Computed values

formula  space group  system  functional  remark  surface energy [J/m2]
ScMoSi  P-62m  (21-30) surface plane  r2SCAN  -  2.13
Li6MgI8  Fm-3m  (110) surface plane  r2SCAN  -  0.18
In2GeS  I-42d  (101) surface plane  r²SCAN+rVV10  -  0.74
Hf2CoIn  C2/m  (001) surface plane, spin polarization neglected  r2SCAN  -  1.45
wurtz-stannite Li2CdGeS4  -  (010) surface plane  r²SCAN+rVV10  -  0.36
LaTi2Ir2  I4/mmm  (104) surface plane  r2SCAN  -  1.70
Pt5InSi  P4/mmm  (111) surface  PBEsol  -  1.82
Mn3C2  R-3c  (01-12) surface plane  r2SCAN  -  1.75
ZrTi3  P6_3/mmc  (10-10) surface plane  r2SCAN  -  1.98
Y3RuO6  R-3  (21-34) surface plane  r2SCAN  -  1.36
DyV2Ga4  I4/mmm  (321) surface plane  r2SCAN  -  1.55
ZnGaAlS4  I-4  (103) surface plane  r2SCAN  -  0.71
δ-FeAl3Si2  Pbcn  (010) surface plane, spin polarization neglected  PBEsol  -  1.66
Ti3Sn  Pm-3m  (100) surface  r2SCAN  -  1.65
TaTc  Pm-3m  (211) surface plane  r2SCAN  -  3.42
ZrRuZn4  Cmcm  (010) surface  r2SCAN  perhaps lowered by a distortion  1.03
LiPrSb  P4/nmm  (001) surface plane  r2SCAN  -  0.74
Li2MnH4  Cmmm  (110) surface plane  r2SCAN  -  0.42
Bi2InSe4I  C2/m  (10-1) surface plane  r²SCAN+rVV10  -  0.22
Ca2HfO4  Pbam  (110) surface plane  r2SCAN  -  1.29
FeAl  P4/mmm  (100) surface plane  r2SCAN  -  2.28
W4MoO12  C2/m  (10-1) surface plane  r2SCAN  -  0.80
murdochite-type Ni6MnO8  -  (311) surface plane  r²SCAN+U  may be polar  1.87
Th3GeSi  Cmmm  (010) surface plane  r2SCAN  -  1.50
Pt2SnSb3  Pm  (101) surface  r2SCAN  -  0.98
AgCu2PS4  Pmn2_1  (010) surface plane  r2SCAN  -  0.21
CoF2  P42/mnm  (110) surface  r2SCAN  -  0.70
Li6Pd2Si  R-3m  (11-20) surface plane  r2SCAN  -  0.76
HfMn3  P3m1  (01-11) surface plane  r2SCAN  -  2.09
AgCuZnGeTe4  I-4  (110) surface plane  r²SCAN+rVV10  may be polar  0.52
TiCuSi  Pnma  (112) surface  r2SCAN  -  1.99
YReFe11  Imm2  (001) surface  r2SCAN  -  2.26